Simulation summary

RbLi2BiBr3Cl3 [P1, No. 1]
functional: evGW0@r²SCAN
calculated smallest direct gap: 6.057 eV

KRbPdO2 [C2/m, No. 12]
functional: AM05
mean electronic relative permittivity: 4.427
long-wavelength refractive index (mean over directions): 2.104

ordered Sc3Au2Al0.5In0.5 [I4/mmm, No. 139]
functional: PET-OMat-S (machine-learned potential)
lowest optical phonon at the zone centre (negative if imaginary): 29.14 cm⁻¹

AgRhGeS4 [Imma, No. 74]
functional: PBEsol
remark: doubtful
mean electronic relative permittivity: 12.97
mean lattice thermal conductivity at 300 K: 6.399 W/(m K)
mean lattice thermal conductivity at 300 K with a single isotope of each element: 6.469 W/(m K)
long-wavelength refractive index (mean over directions): 3.602

Ta2NiIrPt2Zn2 [C222, No. 21], +1.6% (001) biaxial strain, out-of-plane dimension fixed
functional: r2SCAN
mean distance to the nearest neighbour: 2.726 Å
shortest distance from Pt to its first shell of neighbours: 2.717 Å
longest distance from Pt to its first shell of neighbours: 2.857 Å

Mo3Cr [Immm]
functional: MACE-MPA-0 (machine-learned potential)
formation energy: 0.08 eV per atom

SnPtS4 [P-3m1], +3% uniaxial strain along [1-100]
functional: SCAN0
calculated band gap: 2.20 eV

Na2PtI2Br4 [P-1]
functional: HSE06+D3(BJ)
volume: 28.8 Å³ per atom